crystal  symmetry  theory  result
Al3YGe3  R-3  r²SCAN  n(Ge 4p) per atom summed over filled states 3.2; occupied Ge 4p band center relative to the Fermi level -3.01 eV
C6H7ClIN  Pca21  r2SCAN+rVV10  n(I 5p) per atom summed over filled states 4.9; iodine 5p band centre (filled states only, valence band top at zero) -1.11 eV; n(Cl 3p) per atom summed over filled states 5.7; chlorine 3p band centre (filled states only, valence band top at zero) -1.29 eV
Ga4Na  I4/mmm  r²SCAN  n(Ga 4s) per atom summed over filled states 1.1; occupied Ga 4s band center relative to the Fermi level -6.47 eV; n(Ga 4p) per atom summed over filled states 2.1; occupied Ga 4p band center relative to the Fermi level -3.48 eV
ZnPt2Ca8  Cm  r²SCAN  n(Pt 5d) per atom summed over filled states 9.5; occupied Pt 5d band center relative to the Fermi level -3.16 eV; n(Zn 3d) per atom summed over filled states 10; occupied Zn 3d band center relative to the Fermi level -7.09 eV
In2Au8Mn  C2/m  r²SCAN  n(In 5p) per atom summed over filled states 2.5; occupied In 5p band center relative to the Fermi level -4.18 eV
Cu2Ba3O4F2  I4/mmm  r2SCAN+U  n(Ba 5p) per atom summed over filled states 5.9; barium 5p band centre (filled states only, valence band top at zero) -11.26 eV; n(Cu 3d) per atom summed over filled states 9.3; copper 3d band centre (filled states only, valence band top at zero) -3.90 eV; n(O 2p) per atom summed over filled states 5.3; oxygen 2p band centre (filled states only, valence band top at zero) -2.11 eV
CoLa2Ge3  Fmmm  r²SCAN  n(Ge 4s) per atom summed over filled states 1.3; occupied Ge 4s band center relative to the Fermi level -8.78 eV; n(Ge 4p) per atom summed over filled states 2.9; occupied Ge 4p band center relative to the Fermi level -2.80 eV
In2Pd6Sb  P-62m  r²SCAN  n(Sb 5s) per atom summed over filled states 1.5; occupied Sb 5s band center relative to the Fermi level -10.21 eV; n(Sb 5p) per atom summed over filled states 3.2; occupied Sb 5p band center relative to the Fermi level -4.51 eV